Within DFT (PBEsol), the (10-10) surface of Rb2LiRhBr6 in P-3m1 (6.3 Å film) is found to have an ionization energy of 5.14 eV.

A Co-for-Pt substitution (Co_Pt) in HfRuPtSi2 in #119 (1 in every 5 substituted) was studied in hybrid DFT (HSE06), where its energy of substitution equals 0.79 eV.